Formula, Symmetry, Method, Result
InGa3As2Sb2, P-4m2, HSE06, lattice constant a 4.251 Å; lattice constant c 12.05 Å; mass density 5.471 g/cm3; mean nearest-neighbor separation 2.575 Å; average distance from As to its 4 nearest neighbors 2.577 Å
Co2NiAg, P4/mmm, PBEsol, density of electronic states g(E) within roughly 0.4 eV on either side of the Fermi level 1.320 states/eV per atom; spin polarisation near the Fermi level -76.71 %; largest local spin magnetic moment μ_spin 1.756 μ_B